Simulation summary

Ga3AlAs2Sb2 (Pmm2) was studied in DFT (PBEsol), where its lowest ω_opt(Γ) (< 0 if imaginary) equals 49.35 1/cm.
BaCa2Br6 (P-31m) was studied in DFT-LDA, where its cell volume per atom equals 34 Å3/atom.
MgCr2SnO6 (R3) was studied in hybrid DFT (HSE06), where its CBM effective mass equals 1.48 m₀.
PtNi3 (R-3m) (strained +3% in shear between [1-100] and [0001]) was studied in DFT (r2SCAN), where its magnetization M equals 0.7 μB per atom. In experiments on unstrained Ni0.75Pt0.25 (alloy), the saturation moment per atom is 0.44 μB.
Within DFT (r2SCAN), AgMg2GaS4 (I-42m) is found to have a harmonic average of the effective mass of holes over crystal directions of 1.988 m₀ and a maximum phonon frequency at Γ (simulation cell) of 355.7 1/cm.
YMoO3 (Pnma) (+1.2% axial strain in the [001] direction) was studied in DFT (PBEsol) (remark: not the ground state), where its magnetization M equals 0.1 μB per atom.
Ti2N2O (I4/mmm) was studied in DFT (PBEsol) (remark: doubtful: two programs disagree under PBEsol), where its direction-averaged lattice contribution to the thermal conductivity at 300 K equals 22.64 W m-1 K-1, its lattice thermal conductivity perpendicular to the c axis at 300 K equals 23.17 W m-1 K-1 and its average κL at 300 K (isotopically pure) equals 22.80 W m-1 K-1.
Ba2SrPbPt2O6 (Cm) (ε_biax = +0.8% in the (010) plane) was studied in DFT (PBEsol), where its strain energy Es equals 1.247 meV/atom and its half-trace of the in-plane stress tensor (compression negative) equals 1.510 GPa.
Mg2AgInSe4 (I-42m) (+1.5% biaxial strain in the (100) plane, other dimensions held) was studied in EV93, where its average high-frequency dielectric constant equals 5.484 and its polarization-averaged long-wavelength refractive index equals 2.342.
ScAl5N6 (P-4m2) (ε_biax = +1.6% in the (110) plane) was studied in DFT (PBEsol) (remark: without LO-TO splitting), where its highest optical phonon frequency at Γ equals 822 1/cm.
ordered Mg0.2Cd0.8Te (I-4m2) was studied in hybrid DFT (HSE06), where its calculated minimum direct band gap equals 1.796 eV.
Within HSE06+D3(BJ), HfSn2S5Se (Cm) (ε = -4.5% along [001], all other strain components zero) is found to have a calculated minimum direct band gap of 1.770 eV.